DFT results

[LAK on r2SCAN geometries] amorphous InGaZnO4, In atom (bonded to 5 O at 2.06 to 2.51 Å), defect-free, quenched sample 4 (remark: such values missed their lab check, which had only other elements; a learned potential made the glass): C_Q(¹¹⁵In) = 288 MHz